Calculated properties

crystal; symmetry; case; theory; remark; result
4H-SiC; #186; magnesium on the silicon site complexed with hydrogen at an interstitial site (Mg_{Si}–Hᵢ), 4H polytype, charge 0, spin 1/2, on the quasi-cubic site of Si, about C1 symmetry, nucleus: H with 1 C at 1.08 Å and 1 Mg at 1.75 Å, part of the defect, 3.04 Å from the atom with the most spin; DFT-HSE06; -; "smallest-magnitude principal value of the ¹H hyperfine tensor 0.17 MHz; middle principal ¹H HFC value by magnitude -2.71 MHz; ¹H A-tensor principal component of greatest magnitude 3.26 MHz"
initially bare Si(100), with buckled dimers (p(2×2)), then modified (added Cl: 13.5 per nm²); -; recoil ejection of Cl from the surface, kick along the outward normal to the Cl atom, which has 1 Cl-Si bond to the surface and is outermost, 1.18 nm² cell at 0 K, one trajectory after a recoil of 5.748 eV; r2SCAN molecular dynamics; -; "chlorine height increase Δh at 9.63 fs 0.52 Å; chlorine height increase Δh at 21.14 fs 1.05 Å; chlorine height increase Δh at 35.3 fs 1.57 Å; chlorine height increase Δh at 50.11 fs 2.00 Å; chlorine height increase Δh at 72.48 fs 2.50 Å; chlorine height increase Δh at 104.28 fs 3.04 Å"
alpha-quartz SiO₂; #154; zinc on the silicon site (Zn_{Si}), spin magnetic moments of 1 and 0 μB in charge states -1 and -2, respectively; HISS; such values missed their lab check; "vertical emission energy for radiative electron capture at charge state -1 3.39 eV; vertical optical transition energy for electron ionization at q = -2 6.29 eV; Eem for hole capture at q = -2 (vertical, if radiative) 2.68 eV; vertical photoionisation energy for hole release from charge state -1 5.58 eV"
second intermediate in the aqueous cleavage of the Ge-Ge bond of Ge(SiH3)2(OH)-GeH3 (a cluster model of SiGe) by HF2⁻; -; "3 further explicit waters, etchant at 1 mol/L, direct path with no adduct; at this point: with the bond broken and a new group on the center"; B3LYP-D4/C-PCM; -; length of the Ge–Ge bond to the leaving group 4.998 Å
CO adsorbate on a hydroxylated TiO₂(001) anatase surface with a terminal OH coverage of 4.7 per nm²; -; non-dissociative adsorption, θ = 0.78 nm⁻²; r2SCAN+rVV10; the real surface's reconstruction is left out; "substrate deformation energy E_def,sub 0.01 eV; adsorbate deformation energy 0.00 eV; E_int between the deformed adsorbate and surface -0.27 eV; dispersion component of the adsorption energy from the nonlocal correlation functional -0.08 eV; ΔZPE of adsorption 0.03 eV; highest normal-mode wavenumber of the adsorbate in the harmonic approximation 2221 cm^-1"
gas-phase reaction AlHMe2 + HF → AlMe2F + H2; -; -; transition-state theory on r2SCAN-D4//ωB97M-V; "not checked against measurements; the reactants first form a complex; the barrier from the reactants' complex may be much higher; at the collision or kT/h limit"; "log10 k_eff (s⁻¹) per molecule at 100 Pa co-reactant pressure and 200 °C 7.0; log10 k_eff (s⁻¹) per molecule at 100 Pa co-reactant pressure and 300 °C 7.0; log10 k_eff (s⁻¹) per molecule at 100 Pa co-reactant pressure and 400 °C 6.9"
amorphous InGaZnO4 of low density (5.53 g/cm³); -; "O atom (bonded to 2 In, 1 Ga and 1 Zn; 3.46 Å from the defect) at an O vacancy holding two H (charge +2; as one H on metal and a hydroxyl; the missing O was bonded to 3 In and 1 Ga; nearest metals Ga at 1.9 Å, In at 2.3 Å, In at 2.4 Å, In at 2.6 Å and In at 3.5 Å)"; DFT-r2SCAN; "such values missed their lab check; a learned potential made the glass; includes a lasting rearrangement of the glass"; "nuclear quadrupole coupling constant C_Q of ¹⁷O 1.94 MHz; asymmetry parameter of the nuclear quadrupole interaction 0.89"
SiHI₃* dissociation to SiI₃* + H* over Si-terminated TiSi(210) (lattice constants b < c < a); -; -; optB88-vdW//rev-vdW-DF2; "not checked against measurements; an adsorbate has partly split"; reaction energy with each species adsorbed separately -0.35 eV
amorphous In-Ga-Zn oxide (In:Ga:Zn = 1:1:4); -; O atom (bonded to 1 In and 3 Zn at 1.89 to 2.48 Å), defect-free, quenched sample 4; r2SCAN with semicore states; "such values missed their lab check; a learned potential made the glass"; nuclear quadrupole coupling constant C_Q of ¹⁷O 3.77 MHz
N₂* → 2 N* on Ru(0001); -; -; RPBE//rev-vdW-DF2; not checked against measurements; reaction energy with each species adsorbed separately -1.19 eV
an isolated pair of neutral Zn and Ag atoms; -; lowest electronic state found, head-on collision, by centre-of-mass energy; scalar-relativistic MP2; not checked against measurements; "classical turning point at 1 eV 1.967 Å; classical turning point at 3 eV 1.814 Å; classical turning point at 10 eV 1.591 Å; classical turning point at 30 eV 1.361 Å; classical turning point at 100 eV 1.101 Å"
bare (111)-oriented copper surface; -; ordered monolayer of the thiol C8H18S (R-SH → RS* + ½ H2, R = octyl), surface density 3.64 molecules per nm², 1 in each cell; optB88-vdW on rev-vdW-DF2 geometries; "not checked against measurements; without the metal adatoms that real thiolates bind"; reaction energy per molecule relative to the uncoated surface and gas-phase molecules (negative = favorable) -1.98 eV
isolated neutral Zn–Tl atom pair; -; most stable electronic state found; scalar-relativistic r2SCAN; -; "ε_HOMO(R = 0.8 Å) -5.40 eV; ε_HOMO(R = 0.9 Å) -5.62 eV; ε_HOMO(R = 1 Å) -5.02 eV; ε_HOMO(R = 1.1 Å) -5.54 eV; ε_HOMO(R = 1.2 Å) -5.34 eV; ε_HOMO(R = 1.3 Å) -5.09 eV"
gas-phase ion-pair formation e⁻ + CuCl(SMe2) → CuCl⁻ + Me2S⁺ + e⁻; -; -; ωB97M-V//ωB97X-D3(BJ); not checked against measurements; thermodynamic energy threshold E_thr at 0 K 8.99 eV
gaseous HfCl(NMe2); -; name: chloro(dimethylamido)hafnium; ωB97M-V//ωB97X-D3(BJ); -; "Hf 5d component of the MO hosting the attached electron after geometry relaxation of the anion 92 %; portion of the geometry-optimised anion's extra-electron orbital falling outside the shells occupied in the free atoms 7 %; RMS orbital radius of the additional electron in the relaxed negative ion 1.6 Å"
amorphous In-Ga oxide (In:Ga = 1:5); -; "O atom (bonded to 1 In and 2 Ga; 3.16 Å from the defect) at an O vacancy (charge 0; the missing O was bonded to 2 In and 2 Ga; nearest metals In at 2.0 Å, In at 2.0 Å, Ga at 2.1 Å, Ga at 2.5 Å and Ga at 3.1 Å)"; DFT-r2SCAN; "such values missed their lab check; a learned potential made the glass"; "nuclear quadrupole coupling constant C_Q of ¹⁷O 5.79 MHz; asymmetry parameter of the nuclear quadrupole interaction 0.55"
gaseous GeH3(NHMe)⁺; -; doublet, cation of: (methylamino)germane; ωB97X-D3(BJ); -; "q_Hirshfeld(Ge) 0.49 e; Hirshfeld charge on each terminal H atom bonded to the central Ge 0.00 e; Hirshfeld charge on the methylamido ligand 0.51 e; unpaired spin population on germanium from Hirshfeld analysis 0.03; Hirshfeld spin population of each monatomic H ligand on the central Ge 0.01; Hirshfeld spin population on the methylamido ligand 0.93"
gaseous GaH(AsH3)⁺; -; doublet, cation of: (arsine)hydridogallium; ωB97X-D3(BJ); -; "zero-point vibrational energy 0.824 eV; lowest vibrational frequency in the harmonic approximation 40 cm^-1; maximum harmonic vibrational wavenumber 2386 cm^-1"
monoclinic (P21/c) ZrO2 with Mn on 9.38% of the cation sites and compensating vacancies on 4.69% of the O sites; -; stress-free, one quasi-random Zr29Mn3O61 cell; DFT-r2SCAN; not checked against measurements; "short lattice constant of the pseudocubic cell 5.173 Å; length of the middle pseudocubic axis 5.195 Å; max(apc, bpc, cpc) 5.331 Å"
2H-AlN; -; zinc on the aluminum site (Zn_{Al}), most stable geometry for each charge state; DFT-HSE06; "a charge isn't stable at this strain; not checked against measurements"; (+1/0) charge transition level above the VBM at +2% biaxial strain in the (001) plane -0.064 eV
unpassivated germanium (100) in the p(2×2) tilted-dimer structure; -; "Mo atom (in ClMoO2; bonded to 2 O and Cl, and to 2 Ge of the surface) of the adsorbed product of the step MoO2Cl2 → MoO2Cl* + Cl*, θ = 0.78 nm⁻²"; r2SCAN ΔSCF on r2SCAN+rVV10 geometries; "not checked against measurements; the product may have lower forms; less sure, as electrons probably drifted into a level that the hole pulls down; less sure for a transition metal in a compound"; "Mo 3d5/2 core-level shift relative to Mo bonded to 2 O and 2 Cl in gas-phase MoO₂Cl₂ -4.64 eV; final-state contribution to the Mo 3d5/2 core-level shift relative to Mo bonded to 2 O and 2 Cl in gas-phase MoO₂Cl₂ -3.51 eV"
L12 Al₃Li; -; single-crystalline, specularity parameter p = 0, average over crystal orientations; RPBE + a Boltzmann size-effect model; "not checked against measurements; its bulk resistivity comes from a calculation that missed its lab check"; "thin-film resistivity at 295 K and 5 nm thickness 12.4 μΩ·cm; thin-film resistivity at 295 K and 10 nm thickness 8.93 μΩ·cm; thin-film resistivity at 295 K and 20 nm thickness 6.99 μΩ·cm; thin-film resistivity at 295 K and 50 nm thickness 5.77 μΩ·cm"
the gas-phase reaction SiCl(CH3)3 + Si(OH)(NH2)3 → Si(CH3)3(OSi(NH2)3) + HCl; -; "second reactant: a molecular model of a silanol on nitride; surface modeled: silicon nitride"; r2SCAN-D4//ωB97X-D3(BJ); not checked against measurements; 298 K activation enthalpy for the singlet channel measured from the separated-reactant asymptote 89.3 kJ/mol
a-Si₃N₄ with 4.3 NH₂/nm² and 4.3 NH/nm²; -; "reaction N-H* + Ru(EtCp)2 → N-Ru(EtCp)* + EtCpH (Ru(EtCp)2 = bis(ethylcyclopentadienyl)ruthenium) at a full inhibitor layer of butanoic acid (bound by nPrCOOH + NH2* → C4H7O2* + NH3; 4.3 per nm²), less one molecule per cell,, 10 Pa gas pressure, 1.16 nm² cell"; transition-state theory on HSE06-D3(BJ)//r2SCAN+rVV10; "not checked against measurements; an unconfirmed saddle; its edge-sharing tetrahedra may be unusually reactive; one patch of a glass that a learned potential made; the separated products may be too high; the slab has a lower form; with estimated vibrations"; "log10(net TOF / s⁻¹) at 150 °C, without competing reactions -42.8; log10(net TOF / s⁻¹) at 250 °C, without competing reactions -34.9; log10(net TOF / s⁻¹) at 350 °C, without competing reactions -29.5"
NiCl on the Al/Ni-terminated (110) surface of NiAl at an initial Al(CH₃) coverage of 7.5 nm⁻²; -; surface cell area 0.94 nm²; rev-vdW-DF2; "this method missed its lab check on clean surfaces; the layer rearranges into a higher form than its reference, and a lower one may exist; an adsorbed state may be short-lived"; "reaction energy of formation from solid nickel, gaseous HCl and gaseous H₂ -0.39 eV; ΔΔE_ads vs. clean surface (positive = weaker binding) 0.09 eV"
I in place of one Rh atom 4.3 Å below the Al/Rh-terminated RhAl(110) surface; -; -; BEEF-vdW on rescaled rev-vdW-DF2 geometries; the same calculation in rev-vdW-DF2 missed its lab check on pure metals; energy to replace one rhodium atom with iodine, referred to gaseous HI less half a molecule of H₂ and to solid rhodium 7.05 eV
initially clean wurtzite ZnO(10-10) surface after adsorption of 1.5 HCl molecules per nm²; -; 1.34 nm² surface cell; r2SCAN+rVV10; -; E_vac(modified) − E_vac(unmodified), each relative to the potential deep in the slab 0.82 eV
Mo (110), bare; -; "reaction [C4H9S]* + HfCl4 → Cl* + [C4H9S]HfCl3 at a full inhibitor layer of butanethiol (bound by BuSH → C4H9S* + ½ H2; 5.9 per nm²), 1.54 nm² supercell"; rev-vdW-DF2//r2SCAN+rVV10; not checked against measurements; net reaction energy with reactants and products at infinite separation 2.34 eV
NiSi(010) (clean surface, Pnma indexing, b = shortest axis); -; Ga atom (bonded to 3 C, and to 2 Ni of the surface) of intact adsorbed GaMe3, θ = 0.89 nm⁻²; PBEsol ΔSCF on r2SCAN+rVV10 geometries; "not checked against measurements; the thin slab distorts; the surface is metastable, as it has a lower form; at best metastable, as a reacted form is lower"; core-level Ga 2p3/2 binding-energy shift (relative to Ga bonded to 3 C in gaseous GaMe3, after adding the adsorbate-free surface's work function) -2.21 eV
non-crystalline In–Ga–Zn oxide with [In]:[Ga]:[Zn] = 1:1:2; -; "O vacancy (charge +1; the missing O was bonded to 1 In and 2 Zn; nearest metals Zn at 1.7 Å, Zn at 2.2 Å, In at 2.2 Å, Zn at 2.8 Å and In at 3.2 Å)"; HSE06 on r2SCAN geometries; "not checked against measurements; a learned potential made the glass; it may ionize in a larger cell; this form is never the stable one in HSE06"; "rms EPR linewidth ΔB_rms (whole pattern, In, Ga and H hyperfine structure) 84.4 mT; overall ESR hyperfine broadening from In, Ga and H nuclei (standard deviation σ, single dominant nucleus excluded) 21.1 mT; unpaired-spin participation ratio relative to the cell size (about 160 atoms) 0.079"
Cl substituting for Se in free-standing monolayer 2H-WSe₂; -; -; r2SCAN+rVV10; such values missed their lab check; "donor level (0/+1) above Ev 1.16 eV; donor ionization energy (0/+1) 0.54 eV; (+1/0) charge transition level relative to the vacuum level -4.18 eV; acceptor ionization energy (−1/0) 1.76 eV; acceptor level (−1/0) below Ec -0.06 eV; (0/-1) charge transition level relative to the vacuum level -3.58 eV"
MoCl₅* dissociation to MoCl₄* and Cl* on the Mo/N termination of β-Mo₂N(001); -; -; optB88-vdW//rev-vdW-DF2; this method puts whole depositions too far uphill; reaction energy with each species adsorbed separately -1.06 eV